Simulation summary

LDA run on MoPt3 (Pmmn) finished: N(E) within ~0.2 eV of EF = 0.707 states/eV per atom
r2SCAN run on TiSi3C4 (Pmm2), +1% biaxial strain in the (001) plane finished: strain energy = 2.391 meV atom⁻¹, average in-plane normal stress (+ tensile, − compressive) = 3.436 GPa
HSE06 run on Ti2ZnGe (P4/mmm) finished: N(E) within ~0.2 eV of EF = 0.444 states/eV per atom, average vF = 5.523 10⁵ m/s, polycrystalline shear modulus in the Voigt-Reuss-Hill approximation = 80.01 GPa, E_VRH = 199.6 GPa, single-crystal elastic constant C11 = 206.2 GPa, single-crystal elastic constant C12 = 92.70 GPa
PBEsol run on LiTiPtTl (F-43m) finished: single-crystal elastic constant C44 = 77.57 GPa, Voigt-Reuss-Hill Poisson ratio ν_VRH = 0.338, longitudinal sound speed in the polycrystalline material = 4.068 km s⁻¹, aggregate shear-wave velocity VS = 2.012 km s⁻¹, Debye temperature (elastic) = 267.0 K
r2SCAN+D3(BJ)-ATM run on Li2HgSiS3Se (Cm) (remark: doubtful) finished: orientationally averaged effective hole mass (harmonic average) = 1.410 m₀
PET-MAD-S 1.6+D3(BJ) (machine-learned potential) run on Sr2CuO2Cl (R-3m) finished: single-crystal elastic constant C44 = 18.37 GPa, Voigt-Reuss-Hill Poisson ratio ν_VRH = 0.340, longitudinal sound speed in the polycrystalline material = 4.584 km s⁻¹, aggregate shear-wave velocity VS = 2.259 km s⁻¹, Debye temperature (elastic) = 273.4 K
HSE12s run on NbTiGe (I4/mmm) finished: frequency of the lowest Γ-point optical mode (negative values denote imaginary frequencies) = 105.9 cm^-1
r2SCAN+SOC run on Li2TlAsI6 (R-3) finished: effective mass of electrons = 0.48 m₀
HSE06+D3(BJ) run on InAlS3 (R3m), +2.25% biaxial strain in the (0001) plane, other dimensions held finished: calculated band-gap energy = 2.63 eV
LDA run on NbV2Mn3Al6 (Imm2) finished: volume per atom = 12.8 Å³ per atom
EAM (force field) run on Fe7Ni (R-3m) finished: bulk modulus B = 165 GPa
r2SCAN run on quaternary Heusler CrFeCoGa (remark: doubtful: the cells may be in different spin or electronic states, so their differences needn't come from the stated change) finished: frequency of the lowest Γ-point optical mode (negative values denote imaginary frequencies) = 190.3 cm^-1